DFT results

crystal; case; method; remark; reaction threshold energy from thermochemistry at 0 K [eV]
gas-phase dissociative electron attachment e⁻ + Rh(acac)(C2H4) → Rh(C2H4)⁻ + acac; acac: acetylacetonato; r²SCAN-D4//ωB97X-D3(BJ); not checked against measurements; 2.97
dissociative electron capture by gaseous MoF₄(OH) to form the MoF₄⁻ anion and neutral OH; -; PBE0-D3(BJ)//ωB97X-D3(BJ); not checked against measurements; 0.95
dissociative electron capture by gaseous HfFCl to give HfCl⁻ and atomic fluorine; -; B2GP-PLYP-D3(BJ)//ωB97X-D3(BJ); not checked against measurements; 6.49
the gas-phase dissociative ionization e⁻ + La(SH)3 → La(SH)2⁺ + SH + 2 e⁻; -; PBE0-D3(BJ)//ωB97X-D3(BJ); not checked against measurements; 9.62
the gas-phase ion-pair formation e⁻ + ReOCl2 → ReCl2⁺ + O⁻ + e⁻; -; r²SCAN-D4//ωB97X-D3(BJ); not checked against measurements; 13.96
gas-phase dissociative electron attachment e⁻ + c-C3H6 → C3H5 (SMILES [CH]1CC1) + H⁻; parent molecule: cyclopropane; B2GP-PLYP-D3(BJ)//ωB97X-D3(BJ); not checked against measurements; 4.02
gas-phase dissociative electron attachment e⁻ + 2-C5F8 → CF3CCCF2CF2⁻ (rearranged) + F; parent molecule: octafluoro-2-pentyne; r²SCAN-D4//ωB97X-D3(BJ); not checked against measurements; 2.36
the gas-phase dissociative electron attachment e⁻ + TiCl2(OtBu) → TiCl2 + OtBu⁻; -; ωB97M-V//ωB97X-D3(BJ); not checked against measurements; 2.81
loss of neutral PH₃ on electron ionization of gas-phase Ag(PH₃) to leave Ag⁺ and 2 free electrons; -; B2GP-PLYP-D3(BJ)//ωB97X-D3(BJ); not checked against measurements; 7.77
the gas-phase dissociative ionization e⁻ + Al(OH)3 → Al(OH)2 + OH⁺ + 2 e⁻; -; r²SCAN-D4//ωB97X-D3(BJ); not checked against measurements; 18.28
dissociative electron capture by Ir(OH) in the gas phase to form Ir⁻ and OH; -; B2GP-PLYP-D3(BJ)//ωB97X-D3(BJ); not checked against measurements; 1.81
the gas-phase dissociative electron attachment e⁻ + IrF(NH2) → IrF⁻ + NH2; -; r²SCAN-D4//ωB97X-D3(BJ); "not checked against measurements; a ground state's spin is unsure"; 2.02
gas-phase ion-pair formation e⁻ + CuCl(py) → CuCl⁻ + pyridine⁺ + e⁻; py: pyridine; r²SCAN-D4//ωB97X-D3(BJ); not checked against measurements; 9.46
gas-phase dissociative ionization e⁻ + Ru(cod)(CO) → Ru(CO)⁺ + cod + 2 e⁻; cod: 1,5-cyclooctadiene; B2GP-PLYP-D3(BJ)//ωB97X-D3(BJ); not checked against measurements; 10.86
gas-phase dissociative ionization e⁻ + SiF3(NEt2) → SiF2(NEt2) + F⁺ + 2 e⁻; -; PBE0-D3(BJ)//ωB97X-D3(BJ); not checked against measurements; 24.15
the gas-phase dissociative electron attachment e⁻ + CoF2(NH2) → CoF2⁻ + NH2; -; ωB97M-V//ωB97X-D3(BJ); not checked against measurements; -0.44